According to harmonic transition-state theory on RPBE//rev-vdW-DF2, the reaction Ru(C2H5)Cp(CO)* → RuCp(CO)* + C2H5* on Ru(0001) has a 200 °C forward rate constant, log10(k/s⁻¹) of 9.6, a 300 °C forward rate constant, log10(k/s⁻¹) of 10.2, a 400 °C forward rate constant, log10(k/s⁻¹) of 10.7 and a log₁₀(k_−1/s⁻¹), reverse step, per site with θ = 1 for each reacting adsorbate, T = 300 °C of 2.0. According to harmonic transition-state theory on optB88-vdW//rev-vdW-DF2, the breakup of surface-bound CH2C into surface-bound CHC and H fragments on (021)-oriented, Si-terminated C49 TiSi2 (crystal axes chosen so that a < c < b) (remark: the same calculation in rev-vdW-DF2 missed its lab check on barriers) has a 200 °C forward rate constant, log10(k/s⁻¹) of 5.6, a 300 °C forward rate constant, log10(k/s⁻¹) of 6.9, a 400 °C forward rate constant, log10(k/s⁻¹) of 7.8 and a log₁₀(k_−1/s⁻¹), reverse step, per site with θ = 1 for each reacting adsorbate, T = 300 °C of 6.3. At the harmonic transition-state theory on r²SCAN+rVV10//rev-vdW-DF2 level, the reaction RhCl(PF3)2* → RhCl(PF3)* + PF3* on Rh(111) precovered with 5.1 H per nm² (1.57 nm² cell) (remark: the same calculation in rev-vdW-DF2 missed its lab check on clean surfaces' barriers; it may split as it lands; the slab's lower magnetic state isn't used; may be too fast, as any rise to the separated fragments isn't counted) shows a 200 °C forward rate constant, log10(k/s⁻¹) of 9.6, a 300 °C forward rate constant, log10(k/s⁻¹) of 10.2 and a 400 °C forward rate constant, log10(k/s⁻¹) of 10.6. At the harmonic transition-state theory on optB88-vdW//rev-vdW-DF2 level, the reaction cyclo[CH(SiH2)CHCHCHCH]* → cyclo[CH(SiH)CHCHCHCH]* + H* on Si-terminated IrSi(011) (axes b < a < c) (remark: the same calculation in rev-vdW-DF2 missed its lab check on barriers) shows a 200 °C forward rate constant, log10(k/s⁻¹) of 11.4, a 300 °C forward rate constant, log10(k/s⁻¹) of 11.8, a 400 °C forward rate constant, log10(k/s⁻¹) of 12.0 and a log₁₀(k_−1/s⁻¹), reverse step, per site with θ = 1 for each reacting adsorbate, T = 300 °C of 11.4. According to harmonic transition-state theory on optB88-vdW//rev-vdW-DF2, Al(CH2CHCH2)I* → Al(CH2CHCH2)* + I* on Al/Ir-terminated IrAl(110) (remark: the same calculation in rev-vdW-DF2 missed its lab check on barriers; DFT didn't follow the whole path) has a 200 °C forward rate constant, log10(k/s⁻¹) of 7.9, a 300 °C forward rate constant, log10(k/s⁻¹) of 9.0, a 400 °C forward rate constant, log10(k/s⁻¹) of 9.7 and a log₁₀(k_−1/s⁻¹), reverse step, per site with θ = 1 for each reacting adsorbate, T = 300 °C of 9.8. According to harmonic transition-state theory on rev-vdW-DF2, the surface reaction Al(CH3)3Cl_ads → Al(CH3)2Cl_ads + CH3_ads at the Al-terminated (001) surface of θ-CuAl2 (remark: this method missed its lab check on barriers; the saddle has no imaginary mode on a rigid slab; an earlier saddle may be higher) has a 200 °C forward rate constant, log10(k/s⁻¹) of 9.2, a 300 °C forward rate constant, log10(k/s⁻¹) of 9.7, a 400 °C forward rate constant, log10(k/s⁻¹) of 10.1 and a log₁₀(k_−1/s⁻¹), reverse step, per site with θ = 1 for each reacting adsorbate, T = 300 °C of 4.6. At the harmonic transition-state theory on optB88-vdW//rev-vdW-DF2 level, the elementary step MoO2I* + * → MoO2* + I* on tetragonal MoSi2(112) with Si termination (remark: the same calculation in rev-vdW-DF2 missed its lab check on barriers; the surface itself rearranges) shows a 200 °C forward rate constant, log10(k/s⁻¹) of 11.5, a 300 °C forward rate constant, log10(k/s⁻¹) of 11.6, a 400 °C forward rate constant, log10(k/s⁻¹) of 11.7 and a log₁₀(k_−1/s⁻¹), reverse step, per site with θ = 1 for each reacting adsorbate, T = 300 °C of 10.7. According to harmonic transition-state theory on r²SCAN+rVV10//rev-vdW-DF2, Al–ligand bond scission on Al-terminated Al3Ti(110) (Al(N(CH3)2)Cl2* → AlCl2* + N(CH3)2*) (remark: the same calculation in rev-vdW-DF2 missed its lab check on barriers) has a 200 °C forward rate constant, log10(k/s⁻¹) of 3.1, a 300 °C forward rate constant, log10(k/s⁻¹) of 5.0, a 400 °C forward rate constant, log10(k/s⁻¹) of 6.3, a log₁₀(k_−1/s⁻¹), reverse step, per site with θ = 1 for each reacting adsorbate, T = 300 °C of 7.4 and a log10 of the reaction probability per incident gas molecule at 300 °C of 0.0. At the harmonic transition-state theory on r²SCAN+rVV10//rev-vdW-DF2 level, the reaction CH2* → CH* + H* on N/Ti-terminated TiN(100) (remark: the same calculation in rev-vdW-DF2 missed its lab check on barriers) shows a 200 °C forward rate constant, log10(k/s⁻¹) of 2.8, a 300 °C forward rate constant, log10(k/s⁻¹) of 4.6, a 400 °C forward rate constant, log10(k/s⁻¹) of 5.8 and a log₁₀(k_−1/s⁻¹), reverse step, per site with θ = 1 for each reacting adsorbate, T = 300 °C of 9.0. According to harmonic transition-state theory on rev-vdW-DF2, the reaction MoCp(CO)2(NO)* → Mo(CO)2(NO)* + (Cp)* on Mo(321) (remark: this method missed its lab check on barriers; it probably has a faster way to split; only an estimate, as no saddle converged; further bonds break past the saddle) has a 200 °C forward rate constant, log10(k/s⁻¹) of 1.5, a 300 °C forward rate constant, log10(k/s⁻¹) of 3.9, a 400 °C forward rate constant, log10(k/s⁻¹) of 5.5, a log₁₀(k_−1/s⁻¹), reverse step, per site with θ = 1 for each reacting adsorbate, T = 300 °C of -3.9 and a log10 of the reaction probability per incident gas molecule at 300 °C of 0.0. According to harmonic transition-state theory on optB88-vdW//rev-vdW-DF2, the reaction CoCp(CO)2* + O* → Co(cyclo[CCHCHCHCH])(CO)2* + OH* on Co(0001) (remark: the same calculation in rev-vdW-DF2 missed its lab check on barriers) has a log10 of the forward rate constant in s⁻¹ at 200 °C, per site at unit coverages of 0.6, a log10 of the forward rate constant in s⁻¹ at 300 °C, per site at unit coverages of 2.8, a log10 of the forward rate constant in s⁻¹ at 400 °C, per site at unit coverages of 4.3 and a log₁₀(k_−1/s⁻¹), reverse step, per site with θ = 1 for each reacting adsorbate, T = 300 °C of 4.2. According to harmonic transition-state theory on r²SCAN+rVV10//rev-vdW-DF2, *SiCl2F2 → *SiCl2F + *F on TaSi2(10-12) (Si-terminated) (remark: the same calculation in rev-vdW-DF2 missed its lab check on barriers; the saddle is mainly another motion than the bond's breaking) has a 200 °C forward rate constant, log10(k/s⁻¹) of 4.3, a 300 °C forward rate constant, log10(k/s⁻¹) of 5.6, a 400 °C forward rate constant, log10(k/s⁻¹) of 6.5, a log₁₀(k_−1/s⁻¹), reverse step, per site with θ = 1 for each reacting adsorbate, T = 300 °C of 3.2 and a log10 of the reaction probability per incident gas molecule at 300 °C of -7.8. According to harmonic transition-state theory on optB88-vdW//rev-vdW-DF2, the reaction Zn(dmap)* → Zn* + dmap* on Ni(111) (dmap: 1-dimethylamino-2-propoxide) (remark: the same calculation in rev-vdW-DF2 missed its lab check on barriers) has a 200 °C forward rate constant, log10(k/s⁻¹) of 7.1, a 300 °C forward rate constant, log10(k/s⁻¹) of 8.1, a 400 °C forward rate constant, log10(k/s⁻¹) of 8.8 and a log₁₀(k_−1/s⁻¹), reverse step, per site with θ = 1 for each reacting adsorbate, T = 300 °C of 7.1. According to harmonic transition-state theory on RPBE//rev-vdW-DF2, the elementary step ScBr3* + H* → ScBr2* + HBr* on Al/Sc-terminated Al3Sc(111) (remark: no saddle, and the path may rise further) has a log10 of the forward rate constant in s⁻¹ at 200 °C, per site at unit coverages of -11.0, a log10 of the forward rate constant in s⁻¹ at 300 °C, per site at unit coverages of -6.4 and a log10 of the forward rate constant in s⁻¹ at 400 °C, per site at unit coverages of -3.2. According to harmonic transition-state theory on r²SCAN+rVV10//rev-vdW-DF2, the reaction CHOH* → CH* + OH* on Ni/Si-terminated NiSi(010) (axes b < a < c) (remark: the same calculation in rev-vdW-DF2 missed its lab check on barriers) has a 200 °C forward rate constant, log10(k/s⁻¹) of 10.5, a 300 °C forward rate constant, log10(k/s⁻¹) of 11.0, a 400 °C forward rate constant, log10(k/s⁻¹) of 11.3 and a log₁₀(k_−1/s⁻¹), reverse step, per site with θ = 1 for each reacting adsorbate, T = 300 °C of -3.8. According to harmonic transition-state theory on RPBE//rev-vdW-DF2, CCCC(a) → CCC(a) + C(a), NiSi2(111), Si termination (remark: the surface itself rearranges; a much lower path may exist) has a 200 °C forward rate constant, log10(k/s⁻¹) of -8.8, a 300 °C forward rate constant, log10(k/s⁻¹) of -4.8 and a 400 °C forward rate constant, log10(k/s⁻¹) of -2.1. At the harmonic transition-state theory on rev-vdW-DF2 level, the surface reaction C2H2(ads) + O(ads) → CHC(ads) + OH(ads) on Ir(211) (remark: this method missed its lab check on barriers) shows a log10 of the forward rate constant in s⁻¹ at 200 °C, per site at unit coverages of -6.3, a log10 of the forward rate constant in s⁻¹ at 300 °C, per site at unit coverages of -2.8, a log10 of the forward rate constant in s⁻¹ at 400 °C, per site at unit coverages of -0.4 and a log₁₀(k_−1/s⁻¹), reverse step, per site with θ = 1 for each reacting adsorbate, T = 300 °C of -4.0. At the harmonic transition-state theory on RPBE//rev-vdW-DF2 level, the reaction Al(acac)(CH3)2* → Al(acac)(CH3)* + CH3* on Al/Rh-terminated RhAl(110) (acac: acetylacetonate) (remark: the saddle has no imaginary mode on a rigid slab; an earlier saddle may be higher; the reactant is unbound in this method, so this means little) shows a 200 °C forward rate constant, log10(k/s⁻¹) of 10.0, a 300 °C forward rate constant, log10(k/s⁻¹) of 10.5 and a 400 °C forward rate constant, log10(k/s⁻¹) of 10.8. According to harmonic transition-state theory on rev-vdW-DF2, the surface reaction SiBrCH3_ads → CH3_ads + SiBr_ads on Mo3Si(110), Si termination (remark: this method missed its lab check on barriers) has a 200 °C forward rate constant, log10(k/s⁻¹) of -1.5, a 300 °C forward rate constant, log10(k/s⁻¹) of 0.9, a 400 °C forward rate constant, log10(k/s⁻¹) of 2.6 and a log₁₀(k_−1/s⁻¹), reverse step, per site with θ = 1 for each reacting adsorbate, T = 300 °C of 2.9. According to harmonic transition-state theory on RPBE//rev-vdW-DF2, the reaction HI* + Cl* → HCl* + I* on Cu(111) (remark: no saddle, as the path falls straight to the products) has a log10 of the forward rate constant in s⁻¹ at 200 °C, per site at unit coverages of 12.3, a log10 of the forward rate constant in s⁻¹ at 300 °C, per site at unit coverages of 12.1, a log10 of the forward rate constant in s⁻¹ at 400 °C, per site at unit coverages of 12.0 and a log₁₀(k_−1/s⁻¹), reverse step, per site with θ = 1 for each reacting adsorbate, T = 300 °C of 5.6. At the harmonic transition-state theory on rev-vdW-DF2 level, the reaction acac* → CH3C(CH)O* + CH3CO* on Al/Co-terminated CoAl(110) (acac: acetylacetonate) (remark: this method missed its lab check on barriers) shows a 200 °C forward rate constant, log10(k/s⁻¹) of 7.1, a 300 °C forward rate constant, log10(k/s⁻¹) of 8.2, a 400 °C forward rate constant, log10(k/s⁻¹) of 9.0 and a log₁₀(k_−1/s⁻¹), reverse step, per site with θ = 1 for each reacting adsorbate, T = 300 °C of 5.8. At the harmonic transition-state theory on optB88-vdW//rev-vdW-DF2 level, the reaction N2H4* + Br* → NH2NH* + HBr* on N-terminated ε-TaN(10-11) (remark: the same calculation in rev-vdW-DF2 missed its lab check on barriers) shows a log10 of the forward rate constant in s⁻¹ at 200 °C, per site at unit coverages of -4.9, a log10 of the forward rate constant in s⁻¹ at 300 °C, per site at unit coverages of -1.7, a log10 of the forward rate constant in s⁻¹ at 400 °C, per site at unit coverages of 0.6 and a log₁₀(k_−1/s⁻¹), reverse step, per site with θ = 1 for each reacting adsorbate, T = 300 °C of 7.9. At the harmonic transition-state theory on rev-vdW-DF2 level, the reaction CH3CCHCCH* → CH2CCHCCH* + H* on Co/Si-terminated CoSi(100) (remark: this method missed its lab check on barriers) shows a 200 °C forward rate constant, log10(k/s⁻¹) of 4.4, a 300 °C forward rate constant, log10(k/s⁻¹) of 5.9, a 400 °C forward rate constant, log10(k/s⁻¹) of 6.9 and a log₁₀(k_−1/s⁻¹), reverse step, per site with θ = 1 for each reacting adsorbate, T = 300 °C of 10.0. At the harmonic transition-state theory on RPBE//rev-vdW-DF2 level, the dissociation of Mo(NH)(PF3)2* into Mo(PF3)2* and NH* on Mo/N-terminated β-Mo2N(001) shows a 200 °C forward rate constant, log10(k/s⁻¹) of 4.5, a 300 °C forward rate constant, log10(k/s⁻¹) of 6.1, a 400 °C forward rate constant, log10(k/s⁻¹) of 7.1 and a log₁₀(k_−1/s⁻¹), reverse step, per site with θ = 1 for each reacting adsorbate, T = 300 °C of 9.0. According to harmonic transition-state theory on RPBE//rev-vdW-DF2, PtO* → Pt* + O* on Pt(111) (remark: the barrier may be far too high, as the path may not begin at the reactant's lowest pose) has a 200 °C forward rate constant, log10(k/s⁻¹) of -0.5, a 300 °C forward rate constant, log10(k/s⁻¹) of 1.7, a 400 °C forward rate constant, log10(k/s⁻¹) of 3.3 and a log₁₀(k_−1/s⁻¹), reverse step, per site with θ = 1 for each reacting adsorbate, T = 300 °C of 6.2. At the harmonic transition-state theory on optB88-vdW//rev-vdW-DF2 level, the reaction CH3CH2O* → CH3CHO* + H* on W(110) (remark: the same calculation in rev-vdW-DF2 missed its lab check on barriers) shows a 200 °C forward rate constant, log10(k/s⁻¹) of 4.6, a 300 °C forward rate constant, log10(k/s⁻¹) of 6.1, a 400 °C forward rate constant, log10(k/s⁻¹) of 7.1 and a log₁₀(k_−1/s⁻¹), reverse step, per site with θ = 1 for each reacting adsorbate, T = 300 °C of 3.6. According to harmonic transition-state theory on optB88-vdW//rev-vdW-DF2, the reaction dmbd* → CH3C(CH2)C(CH2)CH2* + H* on Al-terminated RuAl(100) (dmbd: 2,3-dimethylbutadiene) (remark: the same calculation in rev-vdW-DF2 missed its lab check on barriers) has a 200 °C forward rate constant, log10(k/s⁻¹) of -0.8, a 300 °C forward rate constant, log10(k/s⁻¹) of 1.5, a 400 °C forward rate constant, log10(k/s⁻¹) of 3.2, a log₁₀(k_−1/s⁻¹), reverse step, per site with θ = 1 for each reacting adsorbate, T = 300 °C of 3.1 and a log10 of the reaction probability per incident gas molecule at 300 °C of 0.0. According to harmonic transition-state theory on RPBE//rev-vdW-DF2, the reaction Zr(N(CH3)2)3* → Zr(N(CH3)2)2* + N(CH3)2* on Si-terminated ZrSi2(021) (axes c < a < b) has a 200 °C forward rate constant, log10(k/s⁻¹) of 11.4, a 300 °C forward rate constant, log10(k/s⁻¹) of 11.6, a 400 °C forward rate constant, log10(k/s⁻¹) of 11.8 and a log₁₀(k_−1/s⁻¹), reverse step, per site with θ = 1 for each reacting adsorbate, T = 300 °C of 6.5. At the harmonic transition-state theory on r²SCAN+rVV10//rev-vdW-DF2 level, the reaction TiCpCl* → Ti(Cp)* + Cl* on Si-terminated TiSi(210) (axes b < c < a) (remark: the same calculation in rev-vdW-DF2 missed its lab check on barriers) shows a 200 °C forward rate constant, log10(k/s⁻¹) of 4.2, a 300 °C forward rate constant, log10(k/s⁻¹) of 6.0, a 400 °C forward rate constant, log10(k/s⁻¹) of 7.1 and a log₁₀(k_−1/s⁻¹), reverse step, per site with θ = 1 for each reacting adsorbate, T = 300 °C of 13.1. At the harmonic transition-state theory on rev-vdW-DF2 level, the reaction NH2* + O* → NH* + OH* on Si-terminated tetragonal WSi2(112) (remark: this method missed its lab check on barriers; the surface itself rearranges) shows a log10 of the forward rate constant in s⁻¹ at 200 °C, per site at unit coverages of 0.9, a log10 of the forward rate constant in s⁻¹ at 300 °C, per site at unit coverages of 2.8 and a log10 of the forward rate constant in s⁻¹ at 400 °C, per site at unit coverages of 4.1. At the harmonic transition-state theory on rev-vdW-DF2 level, *AlBr2Cl → *AlBr2 + *Cl on Al3Ta(110) (Al-terminated) (remark: this method missed its lab check on barriers; no saddle was found on the path) shows a 200 °C forward rate constant, log10(k/s⁻¹) of 9.0, a 300 °C forward rate constant, log10(k/s⁻¹) of 9.9, a 400 °C forward rate constant, log10(k/s⁻¹) of 10.5 and a log10 of the reaction probability per incident gas molecule at 300 °C of 0.0.